We ran ωB97X-D3(BJ) on gaseous RhCl(PF3)2 and found that its μ_tot is 2.99 D. We ran PBE0-D3(BJ) on gaseous IrI4 and found that its molecular dipole is 0.25 D, its HOMO eigenvalue is -6.83 eV, its calculated energy difference between the LUMO and the HOMO is 2.25 eV, its ZPE is 6.2 kJ/mol, its absolute entropy at 298 K (standard state) is 451 J/(mol K) and its harmonic wavenumber of the most intense infrared absorption is 223 1/cm. We ran scalar-relativistic r2SCAN on an isolated B⁰–Co⁰ atom pair (lowest-energy state found, μ > 0 for Co(δ+) polarity) and found that its dipole at 0.1 Å internuclear separation is -0.44 D, its dipole at 0.125 Å internuclear separation is -0.41 D, its dipole at 0.15 Å internuclear separation is -0.31 D, its dipole at 0.2 Å internuclear separation is -0.21 D, its dipole at 0.25 Å internuclear separation is -3.25 D and its dipole at 0.3 Å internuclear separation is -3.70 D. We ran PBE0-D3(BJ) on gaseous Co(Me-amd)2 (Me-amd: N,N'-dimethylacetamidinato) (remark: a ground state's spin is unsure) and found that its molecular dipole is 0.02 D, its HOMO eigenvalue is -5.33 eV, its calculated energy difference between the LUMO and the HOMO is 5.08 eV, its ZPE is 685.8 kJ/mol, its absolute entropy at 298 K (standard state) is 592 J/(mol K) and its harmonic wavenumber of the most intense infrared absorption is 1595 1/cm. When gaseous Ge(NMe2)3(OH) is calculated with PBE0-D3(BJ), the molecular dipole is 1.24 D, the HOMO eigenvalue is -5.87 eV, the calculated energy difference between the LUMO and the HOMO is 5.57 eV, the ZPE is 685.1 kJ/mol, the absolute entropy at 298 K (standard state) is 540 J/(mol K) and the harmonic wavenumber of the most intense infrared absorption is 2967 1/cm. We ran PBE0-D3(BJ) on gaseous TeCl2 and found that its molecular dipole is 1.80 D, its HOMO eigenvalue is -6.65 eV, its calculated energy difference between the LUMO and the HOMO is 3.97 eV, its ZPE is 5.4 kJ/mol, its absolute entropy at 298 K (standard state) is 304 J/(mol K) and its harmonic wavenumber of the most intense infrared absorption is 374 1/cm. When an isolated Ne⁰–Ti⁰ atom pair (lowest-energy state found, μ > 0 for Ti(δ+) polarity) is calculated with scalar-relativistic r2SCAN, the dipole at 0.9 Å internuclear separation is -0.74 D, the dipole at 1 Å internuclear separation is -1.54 D, the dipole at 1.1 Å internuclear separation is -1.83 D, the dipole at 1.2 Å internuclear separation is -1.89 D, the dipole at 1.3 Å internuclear separation is -1.93 D and the dipole at 1.4 Å internuclear separation is -2.00 D. When gaseous WO2Br2 is calculated with PBE0-D3(BJ), the magnitude of the electric dipole moment, μ is 2.22 D, the energy of the highest occupied molecular orbital (HOMO) is -9.36 eV, the calculated ε_LUMO − ε_HOMO is 5.98 eV, the zero-point energy is 22.0 kJ/mol and the standard molar entropy S°_m(298 K) is 365 J/(mol K). When gaseous Ga(SH) (name: (sulfanyl)gallium) is calculated with ωB97M-V without VV10//ωB97X-D3(BJ), the μ_tot is 1.87 D. When an isolated C⁰–S⁰ atom pair (lowest-energy state found, μ > 0 for S(δ+) polarity) is calculated with scalar-relativistic r2SCAN, the dipole at 0.35 Å internuclear separation is -3.31 D, the dipole at 0.4 Å internuclear separation is -3.23 D, the dipole at 0.45 Å internuclear separation is -3.11 D, the dipole at 0.5 Å internuclear separation is -2.97 D, the dipole at 0.6 Å internuclear separation is -2.69 D and the dipole at 0.7 Å internuclear separation is -0.06 D. We ran PBE0-D3(BJ) on gaseous Te(CF3)Cl and found that its molecular dipole is 1.72 D, its HOMO eigenvalue is -7.00 eV, its calculated energy difference between the LUMO and the HOMO is 4.17 eV, its ZPE is 39.3 kJ/mol, its absolute entropy at 298 K (standard state) is 361 J/(mol K) and its harmonic wavenumber of the most intense infrared absorption is 1106 1/cm. We ran ωB97M-V without VV10//ωB97X-D3(BJ) on gaseous Cu(OAc)2 (name: bis(acetato)copper) and found that its μ_tot is 0.02 D. We ran ωB97X-D3(BJ) on gaseous RhHCl4 (remark: a species has a lower, rearranged form) and found that its μ_tot is 1.36 D. We ran ωB97M-V without VV10//ωB97X-D3(BJ) on gaseous SiCl3(dmae) (name: trichloro(2-dimethylaminoethoxy)silane) and found that its μ_tot is 3.73 D. We ran scalar-relativistic r2SCAN on an isolated pair of neutral Co and Cu atoms (lowest electronic state found, positive if the Cu end is positive) and found that its dipole at 1.2 Å internuclear separation is -2.09 D, its dipole at 1.3 Å internuclear separation is -1.13 D, its dipole at 1.4 Å internuclear separation is -1.20 D, its dipole at 1.5 Å internuclear separation is -1.08 D, its dipole at 1.6 Å internuclear separation is -0.97 D and its dipole at 1.8 Å internuclear separation is -0.85 D. We ran ωB97X-D3(BJ) on gaseous Hf(OSiH2OSiH2OSiH2OSiH2Cl)Cl3 and found that its μ_tot is 3.76 D. When gaseous Ru(allyl)(CO)3 (name: (allyl)tricarbonylruthenium) is calculated with ωB97M-V without VV10//ωB97X-D3(BJ), the μ_tot is 2.06 D. When gaseous GeCp2 is calculated with PBE0-D3(BJ), the molecular dipole is 0.10 D, the HOMO eigenvalue is -6.26 eV, the calculated energy difference between the LUMO and the HOMO is 5.78 eV, the ZPE is 436.9 kJ/mol, the absolute entropy at 298 K (standard state) is 426 J/(mol K) and the harmonic wavenumber of the most intense infrared absorption is 813 1/cm. When gaseous In(OMe) (name: methoxoindium) is calculated with ωB97M-V without VV10//ωB97X-D3(BJ), the μ_tot is 1.68 D. We ran ωB97X-D3(BJ) on gaseous Si(CH3)3(OSiH2OSiH2OCH3) and found that its μ_tot is 1.14 D. When gaseous ZrC17H35NO5, the monomer of Zr2(C8H14NO2)2(OiPr)6 (C8H14NO2 has SMILES COCCN=C(C)C=C(C)[O-]) (from the crystal with space group P-1, 1 formula unit per primitive cell) is calculated with rev-vdW-DF2, the total dipole moment μ_tot is 4.61 D. We ran ωB97X-D3(BJ) on gaseous CoH2(CH2CHCH2)(CO)2 (remark: a species has a lower, rearranged form) and found that its μ_tot is 1.82 D. When gaseous Al(N(CH3)2)(C2H5)2 is calculated with PBE0-D3(BJ), the magnitude of the electric dipole moment, μ is 0.25 D, the energy of the highest occupied molecular orbital (HOMO) is -6.14 eV, the calculated ε_LUMO − ε_HOMO is 5.81 eV, the zero-point energy is 555.7 kJ/mol and the standard molar entropy S°_m(298 K) is 465 J/(mol K). We ran scalar-relativistic r2SCAN on an isolated Li⁰–As⁰ atom pair (lowest-energy state found, μ > 0 for As(δ+) polarity) and found that its dipole at 0.35 Å internuclear separation is -0.88 D, its dipole at 0.4 Å internuclear separation is -1.12 D, its dipole at 0.45 Å internuclear separation is -1.36 D, its dipole at 0.5 Å internuclear separation is -1.51 D, its dipole at 0.6 Å internuclear separation is -1.49 D and its dipole at 0.7 Å internuclear separation is -1.41 D.